Simulation summary

B6 Cr2 Y1 [Immm]
functional: r2SCAN
remark: metallic, and in good metals electrons carry most of the heat
K/μ: 1.10
longitudinal wave speed cL: 9.36 km s⁻¹
transverse wave speed cT: 6.00 km s⁻¹
Debye velocity: 6.59 km s⁻¹
T_Debye: 936 K
minimum lattice thermal conductivity κ_min: 2.7 W/mK

Bi1 Ce1 O1 Se2 [P4/nmm]
functional: r2SCAN
formation energy from the elements: -1.9 eV atom⁻¹

C2 P1 Ta4 Zn1 [P-6m2]
functional: r2SCAN
remark: metallic, and in good metals electrons carry most of the heat
electronic thermal conductivity from the Wiedemann–Franz law at room temperature: 22 W/mK
K/μ: 1.52
longitudinal wave speed cL: 5.54 km s⁻¹
transverse wave speed cT: 3.28 km s⁻¹
Debye velocity: 3.63 km s⁻¹
T_Debye: 450 K
minimum lattice thermal conductivity κ_min: 1.2 W/mK

Ca2 Ir1 O6 Pt1 [C2/m]
functional: r2SCAN
G-modulus: 73.8 GPa
elastic modulus: 194 GPa
Poisson coefficient: 0.32
crystallographic density Dx: 8.23 g/cm³
bulk modulus (K): 173 GPa
elastic anisotropy index Aᵁ: 0.88